Simulation summary

rev-vdW-DF2 predicts that the reaction CH3C(CH)O* → CH3C(C)O* + H* on Ru(10-15) (remark: not checked against measurements) has a reaction energy relative to isolated adsorbed species, without coadsorbate interactions of -0.82 eV.